Task: estimate the r2SCAN+D4 result for rhombohedral Nb3Ta4 [No. 166].
Answer: width of the hyperbolic energy window 0.00 eV, chroma C* 6, lightness L* 72, CIE a* 5, CIELAB b* -4 and lowest principal plasma energy 8.02 eV